Simulation summary

* Ti6 cluster adsorbed on monolayer MoS2, no chemical reaction with the support: rev-vdW-DF2 (remark: the same calculation in r2SCAN+rVV10 missed its lab check; rests on an intact structure that is metastable against reacting with the surface) energy of the heaped or upright form less the flat-lying form -0.07 eV
* a 2-atom Ta cluster on Si(111), with one CH3 on each top Si atom, unreacted with the surface: PBEsol (remark: the same calculation in r2SCAN+rVV10 missed its lab check; may include a change of the surface itself; rests on an intact structure that is metastable against reacting with the surface; a lower structure may have been missed) energy of the heaped or upright form less the flat-lying form -0.90 eV
* a 5-atom W cluster on TiN(111), with a full layer of O in the places of the next N, unreacted with the surface: RPBE (remark: the same calculation in r2SCAN+rVV10 missed its lab check; an idealized termination) energy of the heaped or upright form less the flat-lying form -1.69 eV